Calculated properties

Q: What does optB86b-vdW give for cotunnite-type BaH2?
A: The net magnetic moment is 0.00 μB per atom.

Q: What does r2SCAN+rVV10 give for monoclinic CrPSe3 in C2/m (remark: the magnetic order is undecided)?
A: The net magnetic moment is 0.60 μB per atom.

Task: estimate the r2SCAN meta-GGA result for ZnAl10O16 in R3m.
Answer: net magnetic moment 0.00 μB per atom

Task: estimate the HSE06 hybrid DFT result for cubic ZrTa2O7 in Pa-3.
Answer: net magnetic moment 0.00 μB per atom

Q: What does r2SCAN meta-GGA give for rhombohedral CaSb3O6 in R-3?
A: The net magnetic moment is 0.00 μB per atom.

Q: What does r2SCAN meta-GGA give for monoclinic Sr2Mg3H10 in C2/m?
A: The net magnetic moment is 0.00 μB per atom.

Q: What does r2SCAN+rVV10 give for hexagonal Sr5Bi3N in P63/mcm?
A: The net magnetic moment is 0.00 μB per atom.

Q: What does r2SCAN meta-GGA give for hexagonal CaCuAs in P63/mmc?
A: The net magnetic moment is 0.00 μB per atom.

Q: What does r2SCAN+rVV10 give for Sr2ZnGe2O7 in P-421m?
A: The net magnetic moment is 0.00 μB per atom.

Q: What does r2SCAN meta-GGA give for PaBe13 in Fm-3c?
A: The net magnetic moment is 0.00 μB per atom.

Q: What does r2SCAN meta-GGA give for Pt3Se4 in P2/m?
A: The net magnetic moment is 0.00 μB per atom.

Task: estimate the r2SCAN meta-GGA result for rhombohedral Y8C3OS4 in R-3m.
Answer: net magnetic moment 0.00 μB per atom

Task: estimate the r2SCAN meta-GGA result for orthorhombic SmV2O6(IO3) in Pbcm (remark: 4f moments left out).
Answer: net magnetic moment 0.00 μB per atom

Task: estimate the r2SCAN+rVV10 result for tetragonal MgZnTe2 in I-42d.
Answer: net magnetic moment 0.00 μB per atom

Task: estimate the r2SCAN meta-GGA result for trigonal ScTiO in P3m1 (remark: the magnetic order is undecided).
Answer: net magnetic moment 0.00 μB per atom

Task: estimate the r2SCAN+rVV10 result for orthorhombic Tm4Bi3Te in Cmmm (remark: 4f moments left out).
Answer: net magnetic moment 0.00 μB per atom